Simulation summary

DFT-LDA predicts that a neutral Si vacancy (5-fold site) in NiMgSi3 (space group No. 107) (supercell of 25 atoms) has a density of states N(E) averaged over approximately E_F ± 0.4 eV of 0.380 states/eV per atom.
GGA-PBEsol gives Zr at the Ta position in AuTa2 (space group No. 69) (5.56% Zr-doped) a density of states N(E) averaged over approximately E_F ± 0.4 eV of 0.669 states/eV per atom.
DFT-LDA gives a neutral Se-on-W antisite in WTaS2Se2 (space group No. 156) (supercell of 24 atoms) a density of states N(E) averaged over approximately E_F ± 0.4 eV of 0.481 states/eV per atom.
GGA-PBEsol predicts that NiPd3Co2 (space group No. 1) has a density of states N(E) averaged over approximately E_F ± 0.4 eV of 1.183 states/eV per atom, a spin polarisation of the electronic states near the Fermi level of -64.52 % and a largest on-site spin moment of 1.944 μB.
HSE predicts that a neutral Rb interstitial in TcRb2F6 (space group No. 164) (supercell of 27 atoms) (remark: doubtful: the average over energy may be far from the value at the Fermi level itself, and can even change the other way) has a density of states N(E) averaged over approximately E_F ± 0.4 eV of 0.331 states/eV per atom.
HSE predicts that a neutral Al vacancy (site 2 of 3) in Al5Rh4Ir (space group No. 123) (supercell of 40 atoms) has a density of states N(E) averaged over approximately E_F ± 0.4 eV of 0.137 states/eV per atom.
r²SCAN gives Hf at the Sr position (next to 3 Mg and 9 Sr) in MgSr5 (space group No. 155) (substitution level 1/20) a density of states N(E) averaged over approximately E_F ± 0.4 eV of 1.258 states/eV per atom.
TM gives VTi (space group No. 129) a density of states N(E) averaged over approximately E_F ± 0.4 eV of 1.571 states/eV per atom.
GGA-PBEsol predicts that Ga3ZnCo4 (space group No. 123) has a density of states N(E) averaged over approximately E_F ± 0.4 eV of 0.557 states/eV per atom.
r2SCAN+rVV10 gives AlCu4CoRu2 (space group No. 160) a density of states N(E) averaged over approximately E_F ± 0.4 eV of 0.539 states/eV per atom, a spin polarisation of the electronic states near the Fermi level of -6.33 % and a largest on-site spin moment of 2.100 μB.
OFR2 predicts that Pt2RuTa (space group No. 123) has a density of states N(E) averaged over approximately E_F ± 0.4 eV of 0.535 states/eV per atom.
AM05 predicts that Ru substituting for In in InBi (space group P4/nmm) (1 in 16) has a density of states N(E) averaged over approximately E_F ± 0.4 eV of 0.455 states/eV per atom.
vdW-DF-cx gives ZrHfCa2Sb4 (space group No. 10) a density of states N(E) averaged over approximately E_F ± 0.4 eV of 0.276 states/eV per atom.
HSE gives In substituting for Mg (14-fold site) in Mg5PdAl (space group P4/mmm) (1 in 20) a density of states N(E) averaged over approximately E_F ± 0.4 eV of 0.296 states/eV per atom.
HSE gives In4ZnPd (space group No. 123) a density of states N(E) averaged over approximately E_F ± 0.4 eV of 0.284 states/eV per atom.
r2SCAN+rVV10 gives a neutral Ge vacancy (next to 4 Si) in Ge3Si7C2 (space group Cm) (36-atom cell) a density of states N(E) averaged over approximately E_F ± 0.4 eV of 0.098 states/eV per atom.